Crystal & Symmetry & System & Functional & net atomic charge of Fe from Bader analysis, defect charge state 0 [e] & net atomic charge of Fe from Bader analysis, defect charge state -1 [e] \\
\hline
CuAu-ordered GaAlAs2 & P-4m2 & Fe on Al's site, an ordered alloy & r²SCAN & 0.85 & 0.74 \\